compound & symmetry & method & remark & CBM effective mass [mₑ] \\
\hline
trigonal PdCsO$_6$I & P312, no. 149 & DFT-LDA & - & 1.62 \\
tetragonal GaAlSe$_5$ & I$\bar{4}$, no. 82 & HSE06 hybrid DFT & doubtful & 0.26 \\
orthorhombic ZnHgMgTe$_3$ & Pmm2, no. 25 & r2SCAN meta-GGA & - & 0.11 \\
trigonal TlSnCsCl$_6$ & P312, no. 149 & mTASK & doubtful & 4.88 \\
tetragonal Cu$_2$SrSiS$_4$ & I$\bar{4}$2m, no. 121 & HISS & - & 0.47 \\
MgZnCd2S3Se & Cm & DFT-LDA & - & 0.13 \\
tetragonal SnPb$_2$BaTe$_4$ & P4/mmm, no. 123 & HSE06 hybrid DFT & - & 0.15 \\
monoclinic Sc$_3$LuN$_2$O$_3$ & Cm, no. 8 & r2SCAN+D3(BJ)-ATM & - & 1.12 \\
RbCs2NbO4 & I-42m & r2SCAN meta-GGA & - & 0.53 \\
trigonal SnInO$_3$ & P$\bar{3}$1m, no. 162 & SCAN & - & 0.22 \\
tetragonal RuNa$_2$O$_2$Cl$_4$ & I4/mmm, no. 139 & DFT (PBEsol) & doubtful & 2.56 \\
orthorhombic Ca$_2$BaF$_6$ & Immm, no. 71 & r2SCAN meta-GGA & - & 0.56 \\
monoclinic ordered Mg$_{0.5}$CdZn$_{0.5}$SO & Pm, no. 6 & r2SCAN meta-GGA & - & 0.20 \\
tetragonal HfZnAg$_2$Te$_4$ & I$\bar{4}$, no. 82 & r2SCAN meta-GGA & - & 0.48 \\
cubic GaPdTiLi & F$\bar{4}$3m, no. 216 & SCAN & - & 2.16 \\
trigonal RhCsKRbH$_6$ & P3m1, no. 156 & r2SCAN meta-GGA & - & 0.63 \\
monoclinic Pt$_2$Na$_2$P$_2$SO$_7$ & Cm, no. 8 & r2SCAN meta-GGA & doubtful & 1.15 \\
tetragonal MnLiCsTe$_2$ & I$\bar{4}$m2, no. 119 & HSEsol & not the ground state & 0.65 \\
monoclinic ZnAg$_2$SiSSe$_3$ & Cm, no. 8 & BEEF-vdW & - & 0.11 \\
Ba2GaNbO6 & Fm-3m & DFT (PBEsol) & doubtful & 1.59 \\
rhombohedral BiCsS$_2$ & R$\bar{3}$m, no. 166 & r2SCAN meta-GGA & - & 0.26 \\
Y3Sc2InN6 & P3m1 & AM05 & - & 0.29 \\
Cd4Zn4S7Se & P3m1 & r2SCAN+SOC & - & 0.16 \\
rhombohedral In$_4$ZnAs$_4$S & R3m, no. 160 & HSE12s & - & 0.05 \\